Computed values

1. clean TiN(100) surface, surface Ti atom (bonded to 5 N, and to Cl of the adsorbate; 0.1 Å below the adsorbate-free surface's top heavy atom; one of 4 alike) beside the adsorbed product of the step Si2Cl6 → SiCl3* + SiCl3* (SiCl3 = trichlorosilyl), at a coverage of 0.86/nm²: r²SCAN+rVV10 (remark: the product may have lower forms) shortest Ti–N bond 2.06 Å, longest Ti–N bond length 2.13 Å, Ti–Cl bond length to the adsorbate 2.70 Å